Computed values

r2SCAN+rVV10 run on W(NtBu)2(NMe2)2 adsorbed on bare TiN(111), ending in Ti, undissociated, 0.68 molecules/nm² (remark: partly dissociated, with a bond stretched by over 18%; may include a change of the slab's magnetic state; the slab's magnetism is unchecked; the slab's magnetism is probably much exaggerated; at best metastable, as a reacted form is lower in r2SCAN+rVV10) finished: largest change in C-H bond length on adsorption = 0.038 Å